1. Cu solute at the Σ9 (114)[1-10] STGB in fcc Ir, 0.8 solute atoms per nm²: DFT-PBEsol (remark: the same calculation in r2SCAN missed its lab check; a lower structure may exist) segregation energy at the most stable site, relative to the most stable site in bulk Ir (negative = bound) -0.49 eV